| crystal | space group | method | remark | result | experimental value |
|---|---|---|---|---|---|
| MnZn6 | Fm-3m, No. 225 | r2SCAN | - | Fermi-level density of states 0.19 per eV per atom | - |
| CaLa3Rh4O12 | Pm, No. 6 | HSE06 | - | calculated bandgap Eg for a single spin orientation 1.93 eV | - |
| Ti2O3 | C2/m, No. 12 | r2SCAN+U | - | convex hull distance ΔE_hull 57 meV/atom; theoretical density 4.86 g/cc | Ti2O3 (trigonal, R-3c): density = 4.6 g/cm³ |
| Fe3NiSb4 | P2/m, No. 10 | r2SCAN | - | single-crystal elastic constant C44 35.8 GPa; single-crystal elastic constant C55 66.1 GPa; single-crystal elastic constant C66 69.7 GPa; single-crystal elastic constant C15 -0.9 GPa; single-crystal elastic constant C25 4.3 GPa; single-crystal elastic constant C35 -7.5 GPa | - |
| SrFe4Cm3O12 | Pm | r2SCAN+U | - | density of states at the Fermi level with spin-orbit coupling 0.33 per eV per atom | - |
| Y2PdZn7 | P-4m2, No. 115 | r2SCAN | - | cell volume per atom 18 A^3/atom | - |
| Ac(OH)S | P3m1, No. 156 | r2SCAN | - | average QTAIM charge of Ac 2.21 e; average QTAIM charge of O -1.36 e; average QTAIM charge of H 0.56 e; average QTAIM charge of S -1.41 e | - |
| Cu4InP10 | R3m, No. 160 | r2SCAN | - | average QTAIM charge of Cu 0.24 e; average QTAIM charge of In 0.69 e; average QTAIM charge of P -0.17 e | - |
| Gd2TiMoO8 | I-4, No. 82 | r2SCAN | - | number of electrons in occupied 4d states per Mo atom 3.3; barycentre of the filled part of the Mo 4d band referenced to the valence band edge Ev -4.95 eV; number of electrons in occupied 2p states per O atom 4.8; barycentre of the filled part of the O 2p band referenced to the valence band edge Ev -2.27 eV | - |
| MnSiO3 | C2/c, No. 15 | r2SCAN+U | - | single-crystal elastic constant C46 1.0 GPa | - |
| ZnBeS2 | Pmn21, No. 31 | r2SCAN | - | shear elastic modulus 49.2 GPa; Young modulus 124 GPa; Poisson's ratio 0.26; theoretical density 3.41 g/cc; bulk modulus 86.3 GPa; universal elastic anisotropy index 0.58 | - |
| Ni3S2 | Cmcm | r2SCAN | - | bulk modulus B0 138 GPa | - |
| Ti2ZnAl3 | Cmmm, No. 65 | r2SCAN | metallic, and in good metals electrons carry most of the heat | Wiedemann–Franz estimate of κe at T = 300 K 50 W/(m·K); ratio of bulk modulus to shear modulus 1.34; longitudinal acoustic velocity 7.34 km/s; shear sound velocity 4.49 km/s; mean sound velocity vm 4.96 km/s; Debye temperature 592 K; minimum phonon thermal conductivity 1.5 W/(m·K) | - |
| LiVCoAl | F-43m, No. 216 | r2SCAN | - | energy separation between the two highest valence bands 1.32 eV | - |
| AgReCl4 | P-1 | r2SCAN+rVV10 | - | calculated band-gap energy 1.3 eV | - |
| SrAg6Si2 | P4/mmm, No. 123 | r2SCAN | - | calculated band-gap energy 0.0 eV | - |
| Y2CoF8 | C2/m, No. 12 | r2SCAN+U | - | single-crystal elastic constant C11 202 GPa; single-crystal elastic constant C12 29.7 GPa; single-crystal elastic constant C13 77.2 GPa; single-crystal elastic constant C22 204 GPa; single-crystal elastic constant C23 56.2 GPa; single-crystal elastic constant C33 100 GPa | - |
| Rb3DyTa2O8 | P-3m1 | r2SCAN shifted to the HSE06 gap | - | zero-frequency electronic refractive index 1.75; electronic contribution to the dielectric constant 3.07; n(589 nm) 1.78; static electronic birefringence 0.052; Δn at 589 nm 0.055; reciprocal dispersive power 45 | - |
| BiGaTeO6 | P-31c, No. 163 | r2SCAN | - | abs(CQ) for Ga 8.84 MHz; highest Ga NQR frequency 4.42 MHz; electric field gradient (EFG) Vzz at tellurium nuclei 2.97 ×10²¹ V/m²; EFG asymmetry (Te) 0.00; electric field gradient (EFG) Vzz at oxygen nuclei 9.91 ×10²¹ V/m²; EFG asymmetry (O) 0.95 | - |
| BaY2Si6 | P6/mmm | r2SCAN | - | cell volume per atom 21 A^3/atom | - |
| Pt3CuAs8 | R-3, No. 148 | r2SCAN | - | number of electrons in occupied 5d states per Pt atom 8.7; Pt 5d-band center vs. EF (occupied states) -4.42 eV; number of electrons in occupied 3d states per Cu atom 9.5; Cu 3d-band center vs. EF (occupied states) -4.00 eV; number of electrons in occupied 4s states per As atom 1.7; As 4s-band center vs. EF (occupied states) -11.30 eV | - |
| Ca2PtGeSi2 | Fmmm, No. 69 | r2SCAN | - | Im ε_inter at ħω = 3 eV 12; Im ε_inter at ħω = 5 eV 5.8 | - |
| Na3LiFeH6 | R-3m, No. 166 | r2SCAN | - | mean Bader basin volume V_Bader of Na 10.8 Å³; mean Bader basin volume V_Bader of Li 3.5 Å³; mean Bader basin volume V_Bader of Fe 11.9 Å³; mean Bader basin volume V_Bader of H 13.2 Å³ | - |
| Ca3Pt2 | R-3, No. 148 | r2SCAN | - | E_form -0.9 eV atom⁻¹ | - |